DFT results

At the r2SCAN+rVV10 level, CO on P's site in free-standing monolayer phosphorene (remark: not checked against measurements) shows a formation energy when neutral (from graphite, O2 gas and black P) of -0.60 eV and a formation energy when neutral (with P from the monolayer itself and the rest from the elements) of -0.51 eV. At the binary-encounter-Bethe (BEB) theory on Hartree-Fock orbitals with an ωB97M-V threshold level, gaseous FeO2 (name: iron dioxide) (remark: not checked against measurements; its ionization threshold is unsure; Hartree-Fock's electronic state may differ from DFT's; a ground state's spin is unsure) shows a total electron-impact ionization cross section at 12 eV of 0.0917 Å², a total electron-impact ionization cross section at 15 eV of 0.603 Å², a total electron-impact ionization cross section at 20 eV of 1.65 Å², a total electron-impact ionization cross section at 30 eV of 3.28 Å², a total electron-impact ionization cross section at 50 eV of 4.93 Å² and a total electron-impact ionization cross section at 70 eV of 5.54 Å². At the r2SCAN+rVV10 on rev-vdW-DF2 geometries level, an ordered monolayer of the carboxylic acid C7H6O2 (R-COOH → RCOO* + H*, R = phenyl, H* on a surface anion) on unmodified HfO2(-111) in the monoclinic phase (remark: this kind of calculation missed its lab check) shows a packing density with the lowest energy per molecule (out of 2.29 and 4.58) of 2.29 molecules/nm². According to rev-vdW-DF2, germanium replacing one aluminum atom in the outermost layer of the (110) surface of RuAl terminated by aluminum and ruthenium has a height of Ge above the clean surface's top atoms of 0.06 Å, a displacement of Ge from the lattice site of 0.06 Å, a distance from Ge to the nearest Ru of 2.56 Å, a distance from Ge to the nearest Al of 3.04 Å, a Bader charge of Ge of 0.12 e and a largest displacement of a host atom of 0.06 Å. At the LAK ΔSCF on r2SCAN geometries level, an In atom (neighbours O at 2.06, 2.11, 2.27 and 2.46 Å; H at 1.70 Å; nearest metal Ga at 3.28 Å; 1.7 Å from the defect) at an O vacancy holding one H (charge -1; as H on metal; the missing O was bonded to 3 In and 1 Ga; nearest metals Ga at 1.6 Å, In at 2.2 Å, In at 2.4 Å, In at 2.5 Å and Ga at 3.4 Å) in amorphous indium gallium zinc oxide with an atomic ratio of In:Ga:Zn = 2:1:2 (remark: not checked against measurements; a learned potential made the glass; it may ionize in a larger cell; metals trap two of the electrons, and in HSE06 such forms are almost never as stable as charge +1; includes a lasting rearrangement of the glass; without the cell's charged background, about 0.2 eV higher per unit of positive charge) shows a core-level In 3d binding-energy shift (relative to its element's mean in the defect-free film) of -0.30 eV. According to DFT-HSE06, monoclinic HfO2 (P21/c) alloyed with Sc and Ta at 6.25% and 6.25% of the metal sites, respectively (no applied stress, one SQS realization with cell contents Hf28Sc2Ta2O64) (remark: not checked against measurements) has a calculated band gap (counting any defect levels) of 5.26 eV. At the DFT-HSE06 level, W_i in 4H-SiC (4H polytype, charge +1, spin 1/2, about C3v symmetry, nucleus: C with 4 Si at 1.88 to 1.89 Å, 5.06 Å from the atom with the most spin, mean of 3 alike) shows an isotropic ¹³C hyperfine coupling a of 7.33 MHz, an axial ¹³C hyperfine coupling b (A∥ = a + 2b) of 0.56 MHz, a net spin on the atom (in its Voronoi cell) of 0.005 electrons, a net s spin on the atom (in its PAW sphere) of 0.001 electrons and a net p spin on the atom (in its PAW sphere) of 0.003 electrons. According to rev-vdW-DF2, the reaction Mo(NH2)Cl3* → Mo(NH)Cl3* + H* on Mo/N-terminated β-Mo2N(001) has a N-H distance in the transition state (breaking bond) of 1.44 Å, a magnitude of the transition state's imaginary frequency (rigid slab) of 1341 cm-1, a net Bader charge on the adsorbate in the transition state of -1.31 e and a zero-point correction to the forward barrier of -0.22 eV. At the r2SCAN+rVV10 level, an O vacancy near the interface of amorphous HfO2 on monolayer MoS2 (1.1 Å into the amorphous HfO2 from interface 1, at a site bonded to 2 Hf, Fermi level at the VBM of monolayer MoS2, against O2 molecules) (remark: one site in one model; the defect moves or rebonds away from this site; a lower structure may be missing; not checked against measurements) shows a formation energy (charge +2) of 0.07 eV. At the r2SCAN+rVV10 level, a gain peak (mostly the C-N stretch of N bonded to C and Mo) in the infrared difference spectrum (after less before, reacting groups only, field normal to the surface, 20 cm-1 line width) of the step O-H* + Mo(NtBu)2(NMe2)2 → O-Mo(NtBu)2(NMe2)* + HNMe2 on OH-terminated α-cristobalite SiO2(101) with 4.9 single Si-OH groups per nm² (in-plane cell area of 1.6 nm²) (remark: not checked against measurements; the product may have lower forms) shows an infrared intensity gained (per cell, as that of one line of the same height) of 9.7 km/mol. According to r2SCAN-D4/SMD//B3LYP-D4, the aqueous oxidation of the Si-Si bond of Si(SiH3)(PH2)(OH)-SiH3 (a cluster model of silicon with phosphorus) by HO2⁻ (reactants plus 3 explicit H2O, etchant conc. 1 M, multistep oxidative route) (remark: this method missed its lab check) has a Gibbs energy barrier at 25 °C (largest rise from the reactants or any minimum reached first) of 39.4 kJ/mol and a log10 of the Eyring rate per bond in s⁻¹ (25 °C, 1 mol/L of etchant) of 5.9. At the transition-state theory on rev-vdW-DF2//r2SCAN+rVV10 level, the reaction Et2S2 → C2H5S* + C2H5S* (Et2S2 = diethyl disulfide) on bare (100) face of TiN (1.16 nm² periodic slab, gas held at 10 Pa) (remark: this method missed its lab check on sticking probabilities; an upper limit; no saddle was found) shows a log10 of the reaction probability per collision (250 °C) of 0.0. According to transition-state theory on r2SCAN+rVV10, the reaction Si-H* + MoCl5 → Si-Cl* + MoHCl4 at a full inhibitor layer of butylphosphonic acid (bound by BuPO3H2 + H* → PC4H10O3* + H2; 5.1 per nm²), less one molecule per cell, on H-passivated Si(100)-2×1 with each dimer atom bonded to one H (1.18 nm² periodic slab, gas held at 10 Pa) (remark: not checked against measurements; a structure isn't fully relaxed; from a constrained structure, not a true saddle; with estimated vibrations) has a log10 of the net rate per site in s⁻¹, ignoring competing reactions (250 °C) of -14.2, a log10 of the net rate per site in s⁻¹, ignoring competing reactions (400 °C) of -11.1 and a log10 of the net rate per site in s⁻¹, ignoring competing reactions (550 °C) of -9.1. At the RPBE on rescaled r2SCAN geometries level, a free-standing 0.24 nm thick (100) film of PtAl [P213] (2 atomic layers, both faces Al/Pt-terminated and cut 0.92 Å above the next Al/Pt layer, 300 K, current along the more conductive in-plane <100> axis) (remark: not checked against measurements) shows a ballistic conductance per width (Fermi level shifted by -0.2 eV) of 3.96 G₀/nm, a ballistic conductance per width (Fermi level shifted by -0.1 eV) of 4.09 G₀/nm, a ballistic conductance per width (Fermi level shifted by +0.1 eV) of 3.53 G₀/nm and a ballistic conductance per width (Fermi level shifted by +0.2 eV) of 3.36 G₀/nm. According to DFT (LDA), monoclinic (P21/c) ZrO2 with Y on 6.25% of the cation sites, compensating vacancies on 1.56% of the O sites and uncompensated vacancies on 3.12% of the O sites (stress-free, one quasi-random Zr30Y2O61 cell) (remark: not checked against measurements) has an energy relative to the polar Pca21 phase of -17.2 meV per formula unit. At the PW6B95-D3(BJ)//ωB97X-D3(BJ) level, the gas-phase reaction Hf(CH3)2Cp2 + Si(OH)2(OSiH3)2 → Hf(OSi(OH)(OSiH3)2)(CH3)Cp2 + CH4 (second reactant: a molecular model of a geminal silanol; surface modeled: silica) (remark: not checked against measurements) shows an activation enthalpy at 298 K (from separated reactants, singlet path) of -6.4 kJ/mol.